Within transition-state theory on RPBE, a single Ir adatom at an A step (with a square microfacet) of Ni(111) (remark: the same calculation in r2SCAN+rVV10 missed its lab check on barriers; only a scale, as the barrier is under 3 kT) is found to have an on-terrace surface-diffusion hopping rate per path at 25 °C of 3.9e+11 s⁻¹, an on-terrace surface-diffusion hopping rate per path at 100 °C of 5.3e+11 s⁻¹, an on-terrace surface-diffusion hopping rate per path at 250 °C of 7.7e+11 s⁻¹ and an on-terrace surface-diffusion hopping rate per path at 400 °C of 9.4e+11 s⁻¹.